First-principles data

1. CeYO2Te (I4mm): r2SCAN O 2p orbital occupancy per atom 4.8, VBM-referenced center of mass of the occupied O 2p partial DOS -5.02 eV, Te 5s orbital occupancy per atom 1.7, VBM-referenced center of mass of the occupied Te 5s partial DOS -11.48 eV, Te 5p orbital occupancy per atom 4.7, VBM-referenced center of mass of the occupied Te 5p partial DOS -2.96 eV
2. Ni3In (P63/mmc): r2SCAN orbital-resolved DOS at E_F for Ni 3d (eV⁻¹ per Ni atom) 0.73, orbital-resolved DOS at E_F for In 5s (eV⁻¹ per In atom) 0.048, orbital-resolved DOS at E_F for In 5p (eV⁻¹ per In atom) 0.17
3. Ba2InGe (P21/m, no. 11): r2SCAN band-gap shift per unit pressure -54.8 meV/GPa, calculated band gap volume deformation potential 1.52 eV, calculated derivative of the smallest direct gap with respect to ln V 2.12 eV, logarithmic derivative of the magnetic moment with respect to volume 0.07, bulk modulus under hydrostatic loading 27.8 GPa
4. TmNi2Si2 (I4/mmm): r2SCAN R(450 nm) 38 %, R(550 nm) 42 %, R(633 nm) 50 %, R(650 nm) 53 %
5. La8NiGa2 (C2/m, no. 12): r2SCAN Ga 4s orbital occupancy per atom 1.2, band center ε_4s − E_F of occupied Ga states -5.87 eV, Ga 4p orbital occupancy per atom 2.1, band center ε_4p − E_F of occupied Ga states -1.40 eV
6. ZnGe13Si17P (P1): r2SCAN N(E_F) 0.15 per eV per atom
7. Cu3Zn2Al (Cmmm, no. 65): r2SCAN Cu 3d orbital occupancy per atom 9.8, band center ε_3d − E_F of occupied Cu states -3.78 eV, Zn 3d orbital occupancy per atom 10, band center ε_3d − E_F of occupied Zn states -7.91 eV, Al 3p orbital occupancy per atom 3.0, band center ε_3p − E_F of occupied Al states -4.31 eV
8. K7CaY2B15O30 (R32): r2SCAN modulus of rigidity 19.4 GPa, modulus of elasticity in tension 50.4 GPa, Poisson's ratio 0.30, mass per unit volume 2.47 g/cc, bulk modulus under hydrostatic loading 41.8 GPa, universal elastic anisotropy (A_U) 4.8
9. BaPtAuAs2 (P4/nmm, no. 129): r2SCAN plasma energy 3.87 eV, Fermi velocity v_F (rms) 7.00 ×10⁵ m/s, bulk resistivity × electron mean free path 24.1 ×10⁻¹⁶ Ω m², minimum plasma energy ħω_p 2.66 eV, max. plasma freq. 4.35 eV, ρ_0λ along the best axis 19.3 ×10⁻¹⁶ Ω m²
10. Th3AmO8 (R-3m, no. 166): r2SCAN mean Bader charge on thorium atoms 2.77 e, mean Bader charge on americium atoms 2.41 e, mean Bader charge on oxygen atoms -1.34 e
11. RbNpSe2 (R-3m, no. 166): r²SCAN+rVV10 magnitude of the Np spin magnetic moment with spin-orbit coupling 3.62 Bohr magnetons, total spin magnetic moment with spin-orbit coupling 3.88 μB per formula unit
12. Cs3Ca2PuO6 (C2/m, no. 12): r2SCAN net spin moment 0.25 μB per atom
13. TlCaIn2Br5 (Cmc21, no. 36): r²SCAN+rVV10 Tl 6s orbital occupancy per atom 1.9, VBM-referenced center of mass of the occupied Tl 6s partial DOS -4.51 eV, Tl 6p orbital occupancy per atom 0.8, In 5s orbital occupancy per atom 1.9, VBM-referenced center of mass of the occupied In 5s partial DOS -2.56 eV, In 5p orbital occupancy per atom 0.9
14. Sc2CuGe (P21/m): r2SCAN elastic constant C11 178 GPa, elastic constant C12 55.3 GPa, elastic constant C13 62.0 GPa, elastic constant C22 178 GPa, elastic constant C23 72.4 GPa, elastic constant C33 127 GPa
15. HfNi14Ga (P4/mmm, no. 123): r2SCAN Ga 4p orbital occupancy per atom 2.7, band center ε_4p − E_F of occupied Ga states -4.32 eV
16. Mg4CuGa (C2/c): r2SCAN spectral width of the hyperbolic regime 0.00 eV, avg. Im ε_inter for λ from 800 to 2500 nm 64
17. Mg4RhPt3 (P4/mmm, no. 123): r2SCAN volume-normalized absorption cross section of a small nanosphere in water (400–700 nm) 22 μm²/μm³, volume-normalized absorption cross section of a small nanosphere in water (700–1350 nm) 3.5 μm²/μm³
18. Ni3PdSi4 (P21/m): r2SCAN (remark: metallic, and in good metals electrons carry most of the heat) electronic thermal conductivity from the Wiedemann–Franz law at 300 K 52 W/m·K, K/μ 2.21, speed of longitudinal sound waves 6.61 km s⁻¹, transverse sound velocity 3.51 km s⁻¹, average sound velocity 3.93 km s⁻¹, θ_D 502 K, κ_L,min 1.4 W/m·K
19. IrBiAs (P21/c, no. 14): r²SCAN shifted to the HSE06 gap + spin-orbit coupling refractive index n (λ → ∞) 5.25, clamped-ion dielectric permittivity ε(∞) 27.5, refractive index at 589 nm 4.55, zero-frequency electronic birefringence Δn(0) 0.784, birefringence at 589 nm 0.758, optical absorption edge at 1 μm⁻¹ (direct transitions only) 0.52 eV
20. NpOCl2 (Immm, no. 71): r²SCAN+rVV10 electric field gradient V_zz at O 2.84 ×10²¹ V/m², (V_xx − V_yy)/V_zz at the O site 0.45, size of the O NMR quadrupolar coupling C_Q 1.76 MHz, highest O NQR frequency 0.508 MHz, electric field gradient V_zz at Cl -6.33 ×10²¹ V/m², (V_xx − V_yy)/V_zz at the Cl site 0.50
21. NiSc2B4O10 (P21/c): r²SCAN+U average QTAIM atomic volume of Ni 8.5 Å³, average QTAIM atomic volume of Sc 8.5 Å³, average QTAIM atomic volume of B 1.2 Å³, average QTAIM atomic volume of O 11.1 Å³
22. NiZrSe2 (P2/m, no. 10): r2SCAN (remark: metallic, and in good metals electrons carry most of the heat) K/μ 2.01, speed of longitudinal sound waves 4.68 km s⁻¹, transverse sound velocity 2.56 km s⁻¹, average sound velocity 2.85 km s⁻¹, θ_D 316 K, κ_L,min 0.75 W/m·K
23. Y2Pd3Al9 (C2/c, no. 15): r2SCAN (ρλ)_max (worst transport axis) 39.2 ×10⁻¹⁶ Ω m²
24. Ba3Ca2Mg3 (Immm): r2SCAN enthalpy of formation -0.03 eV per atom